the monoclinic Bi₄In₂YLa (001) surface (No. 6) was studied in r²SCAN+rVV10, where its E_surf equals 0.79 J/m².

trigonal MgSc₄B₄ON₂ (No. 164) was studied in r²SCAN, where its magnetization M equals 0.00 μ_B/atom.

Within Boltzmann equation in r²SCAN, wurtzite BeS (temperature: 300, grain: 1000) is found to have an isotropic average of the lattice thermal conductivity tensor at 300 K (Boltzmann transport, r2SCAN meta-GGA) of 119.36 W/mK, a worst-direction phonon thermal conductivity kph at 300 K (Boltzmann transport, r2SCAN) of 115.93 W/mK, a max-to-min anisotropy ratio of the phonon thermal conductivity at 300 K from r²SCAN BTE calculations of 1.04, a ⟨Γ/ω⟩ (phonon BTE, r2SCAN, 300 K) of 0.32 %, a coherence fraction κC/(κP + κC) at 300 K from r2SCAN BTE calculations of 0.03 % and a r2SCAN-BTE mean phonon thermal conductivity κph at 300 K with 1000 nm grains of 89.85 W/mK.

thortveitite (Sc₂Si₂O₇) (No. 12) was studied in r²SCAN, of the electrons alone, at long wavelengths, where its optical anisotropy Δn equals 0.077 and its real part of the refractive index equals 1.826. When Sc2Si2O7 (C2/m) is measured, the refractive index is 1.756 (thortveitite, single crystal, at 589 nm, least principal value).